[r2SCAN+U+rVV10] CdMn3Br8 (R-3m, #166): average phonon frequency of the Cd atoms = 97 1/cm, average phonon frequency of the Mn atoms = 140 1/cm, average phonon frequency of the Br atoms = 110 1/cm
[HSE06+SOC] GeP2S6 (R3): carrier concentration n = p in the undoped material at 900 K = 6.1e+15 cm⁻³
[r2SCAN+U and HSE06] Sr2InMoO6 (P21/c, #14): static relative permittivity = 22.5
[r2SCAN+rVV10] K2YbMgBi2 (P-4m2, #115), calculated at 300 K: a-axis κ_ph within one 100 nm crystallite = 1.3 W/m·K, single-grain lattice thermal conductivity κ_l (b axis, 100 nm grain) = 1.3 W/m·K, intragranular κ_lat along the c axis (grain size 100 nm) = 0.55 W/m·K